DFT results

1. unsupported 8-cation-layer (110) slab cleaved from ferroelectric o-Hf0.5Zr0.5O2 (Pca21), polar c axis, alternating Hf/Zr planes, 3 × (O → NH) per 37 Å² surface cell on each side: r2SCAN+rVV10 (remark: not checked against measurements; sensitive to the arrangement of H; the k-mesh can miss a band edge) electron affinity measured from the bulk E_C to the mean of the two surface vacuum levels 1.58 eV